Calculated properties

| Compound | System | Method | Remark | Ti 2p3/2 binding energy (referenced to the vacuum level of the adsorbate-free surface, calibrated to one measured line) [eV] |
|---|---|---|---|---|
| hydroxylated anatase TiO2(001), with 4.7 terminal OH per nm² | surface Ti atom (bonded to 5 O, and to O of the adsorbate; 1.5 Å below the adsorbate-free surface's top heavy atom) beside intact adsorbed EtCOOH, coverage 0.78 per nm² | HSE06 ΔSCF on r2SCAN+rVV10 geometries | the real surface's full reconstruction is left out; its calibration, in a metal, may not carry over; less sure for a transition metal in a compound | 464.04 |